DFT results

According to r2SCAN+rVV10, a freestanding (-111)-oriented monoclinic Hf$_{0.5}$Zr$_{0.5}$O$_{2}$ (P21/c) thin film with a thickness of 5 cation layers (Hf and Zr planes interleaved one by one, top and bottom faces each gaining 1 O as peroxide per 44 Å² cell) (remark: not checked against measurements) has a surface stress along the cell's 6.73 Å edge (positive if tensile) of 2.17 N/m, a surface stress perpendicular to the cell's 6.73 Å edge (positive if tensile) of 0.56 N/m and a magnitude of the shear surface stress along the cell's 6.73 Å edge of 0.94 N/m.